| Crystal | Symmetry | System | Theory | Free-carrier plasma frequency ω<sub>p</sub> [eV] |
|---|---|---|---|---|
| MgRhH2 | P4/mmm | wavelength: 633, thickness: 10 | r2SCAN+rVV10, from the optical spectrum | 6.13 |
| PbHgMg | P4mm | - | r2SCAN, from the optical spectrum | 6.51 |
| MgPtGe | Pnma | - | r2SCAN, from the optical spectrum | 4.88 |
| CuYGe<sub>2</sub> | Cmcm | wavelength: 633, thickness: 10 | r2SCAN, from the optical spectrum | 3.85 |
| AgNdSb<sub>2</sub> | P4/nmm | wavelength: 633, thickness: 10 | r2SCAN+rVV10, from the optical spectrum | 4.59 |
| Zr<sub>2</sub>MgCF<sub>4</sub> | P-3m1 | - | r2SCAN+rVV10, from the optical spectrum | 3.79 |
| CsCu2S2 | I4/mmm | - | r2SCAN+rVV10, from the optical spectrum | 2.40 |
| AlAgGe | Ama2 | - | r2SCAN, from the optical spectrum | 6.63 |
| NiCuS<sub>4</sub> | P2<sub>1</sub>/c | - | r2SCAN, from the optical spectrum | 3.19 |
| AlGaPt | F-43m | wavelength: 633, thickness: 10 | PBEsol, from the optical spectrum | 8.17 |
| Al<sub>2</sub>Cd<sub>3</sub>Ag<sub>12</sub>Mg<sub>3</sub> | R-3m | - | r2SCAN, from the optical spectrum | 7.46 |
| Nb<sub>4</sub>C<sub>2</sub>SCl<sub>2</sub> | R3m | - | r2SCAN+rVV10, from the optical spectrum | 4.36 |